Simulation summary

RuMoWV [F-43m, No. 216], (110) slab, 4.3 Å film / MS1 / density of states N(E) averaged over approximately E_F ± 0.2 eV 0.916 states/eV per atom
LuB2C [Pbam, No. 55], neutral C-on-B antisite defect (next to 2 B and 1 C), 32-atom cell, from the pure elements / HSE06 (remark: doubtful: it includes the strain energy of another functional's geometry) / energy of formation 1.39 eV
Nb2Ni [I4/mcm], (100) surface, 9.2 Å film / HSE06 / theoretical VBM–CBM gap 0.00 eV
ordered Zr0.375Ti0.625N [R-3m, No. 166], O on the N site (site 1 of 4), 4.17% O / LDA / density of states N(E) averaged over approximately E_F ± 0.4 eV 0.391 states/eV per atom
ordered Ba0.8Ca0.2Te, thin film exposing the (11-20) face, about 10 Å thick ({110} on the underlying cubic axes), with Sr for the outermost Ba / PBEsol / average nearest-neighbor distance 3.201 Å / geometric thickness (center to center of the outermost atoms) 7.343 Å / distance from a substituted site to the nearest host atom in the film 3.187 Å
GaCo3Hf3 [Cmcm, No. 63], neutral Hf-site vacancy (6-fold site), 42-atom cell / vdW-DF2 / density of states N(E) averaged over approximately E_F ± 0.4 eV 0.834 states/eV per atom
Ga2GeTe [I-42d], (110) surface, 4.2 Å film / PBEsol / specific surface energy 0.49 J m-2
Ni2CoMoSi5 [I-4m2, No. 119], (100) slab, 7.5 Å film / vdW-DF2 / workfunction 4.79 eV
InRh2Ba, thin film exposing the (10-10) face, about 12 Å thick (on the ordered crystal's own axes), with Ir for the outermost Rh / PBEsol / theoretical VBM–CBM gap 0.00 eV
Ga5PtRh4 [P4/mmm, No. 123], neutral C interstitial, 40-atom cell / PBEsol / density of states N(E) averaged over approximately E_F ± 0.4 eV 0.360 states/eV per atom
Sc2AsTe [P63/mmc, No. 194], (11-20) slab, 7.8 Å film / HSE06 / workfunction 3.75 eV
ordered InTe0.125S0.25Se0.625 [P3m1, No. 156], neutral In-site vacancy (site 7 of 8), 48-atom cell, from the pure elements / PET-OMat-S+D3(BJ) (machine-learned potential) / energy of formation 2.66 eV
AlAsSiS [P3m1], sheet, 1 layer / r2SCAN+D4+SOC (remark: doubtful) / electron affinity χ 3.91 eV
NiWO4 [P21/c], (010) surface, 7.0 Å film / r²SCAN / average nearest-neighbor distance 1.863 Å / slab thickness between the outermost nuclei 6.810 Å / minimum atomic pair distance r_min 1.774 Å
disodium cyanamide (Na2CN2) [C2/m, No. 12], (100) slab, 11.8 Å film / LDA / ionisation energy 4.33 eV
Sc2O [I41/amd, No. 141], (100) slab, 10.9 Å film / MACE-MPA-0 (machine-learned potential) / specific surface energy 1.07 J m-2
TaWMo2 [P4/mmm], neutral Ta vacancy, 32-atom cell / OFR2 / density of states N(E) averaged over approximately E_F ± 0.4 eV 0.640 states/eV per atom
Al4Co5Fe [P4/mmm, No. 123], (110) slab, 8.0 Å film / PBEsol / specific surface energy 2.45 J m-2
AlPt9Nb2 [P4/mmm, No. 123], Au on the Pt site (site 3 of 4), 1 in 18 / PBEsol / density of states N(E) averaged over approximately E_F ± 0.4 eV 0.784 states/eV per atom
Al4Ru5Mn [P4/mmm, No. 123], (110) slab, 6.3 Å film / r²SCAN / magnetic moment 0.30 Bohr magnetons per atom
Cu2MgCa2 [P-3m1, No. 164], neutral H interstitial, 30-atom cell, from the pure elements / PET-OMat-S (machine-learned potential) / energy of formation -0.54 eV
SnLa2I2 [P-3m1, No. 164] / HSE06+D3(BJ) / theoretical max. energy gap near E_F 0.436 eV / theoretical occupied-unoccupied gap 0.436 eV
V3BaO8 [P21/m, No. 11], Ru on the vanadium site (site 2 of 3), 1 in 12 / r²SCAN / ⟨d⟩ from the doped site to its 4 NNs 1.900 Å / relative change in volume per atom -1.226 %
Cr3Mo4 [I4/mmm, No. 139], (100) slab, 4.5 Å film / r²SCAN (remark: doubtful) / density of states N(E) averaged over approximately E_F ± 0.2 eV 0.841 states/eV per atom
NbYSi [P4/nmm, No. 129], Ta on the Nb site, 1 in 8 / r²SCAN / substitution energy 0.12 eV
In2Co3O8 [C2/m, No. 12] / r²SCAN / density of states N(E) averaged over approximately E_F ± 0.4 eV 0.432 states/eV per atom / spin polarisation near the Fermi level -51.88 % / largest local spin magnetic moment μ_spin 0.328 μB
Ga7N3Sb3As [P1] / HSE06 / volume 18.9 Å^3/atom
6R-CaSi2 [R-3m], neutral H interstitial, 24-atom cell, Si-rich / revTPSS (remark: doubtful: it includes the strain energy of another functional's geometry) / energy of formation 0.26 eV
AlGa3In2Sb6 [Pm, No. 6], neutral Al-on-Ga antisite defect (site 3 of 3), 24-atom cell, from the pure elements / r2SCAN+SOC (remark: doubtful: it includes the strain energy of another functional's geometry) / energy of formation -0.09 eV
Ti5HfC3N3 [P4mm, No. 99] / optB88-vdW / density of states N(E) averaged over approximately E_F ± 0.4 eV 0.330 states/eV per atom
ZnPd5 [P-62m, No. 189], neutral Zn-site vacancy, 36-atom cell / HSEsol / density of states N(E) averaged over approximately E_F ± 0.4 eV 1.017 states/eV per atom
cotunnite-type manganese(II) fluoride, (001) slab, 10.3 Å film / HSE06 (remark: not the ground state) / largest local spin magnetic moment μ_spin 4.423 μB